Simulation summary

When La8PtIn2 in C2/m, no. 12 is calculated with r2SCAN, the enthalpy of formation is -0.5 eV atom⁻¹.

We ran r²SCAN+rVV10 on Ba2GaSe4 in P21/c, no. 14 and found that its enthalpy of formation is -1.7 eV atom⁻¹.

When Ra2NiF6 in I4/mmm is calculated with r²SCAN+U, the enthalpy of formation is -3.5 eV atom⁻¹.

When Mg5Sb4 in Cmce, no. 64 is calculated with r2SCAN, the enthalpy of formation is -0.3 eV atom⁻¹.

We ran r2SCAN on Ba2Ga5Ge3 in Ibam, no. 72 and found that its enthalpy of formation is -0.4 eV atom⁻¹.

When Sc2Ni6Ga in C2/m, no. 12 is calculated with r2SCAN, the enthalpy of formation is -0.4 eV atom⁻¹.

We ran r2SCAN on Rb3Tb2YO6 in C2/m, no. 12 and found that its enthalpy of formation is -3.0 eV atom⁻¹.

When TaMo4S10 in P1, no. 1 is calculated with r²SCAN+rVV10, the enthalpy of formation is -1.0 eV atom⁻¹.

We ran r2SCAN on EuCrH5 in Pnma, no. 62 and found that its enthalpy of formation is -0.4 eV atom⁻¹.

When Ti3Rh4Zn in P4/mmm is calculated with r2SCAN, the enthalpy of formation is -0.8 eV atom⁻¹.

When ZnMnO(AsO4) in Pnma, no. 62 is calculated with r²SCAN+U, the enthalpy of formation is -1.7 eV atom⁻¹.

We ran r2SCAN on Ti2CrIr2AuAl2 in P-4m2, no. 115 and found that its enthalpy of formation is -0.7 eV atom⁻¹.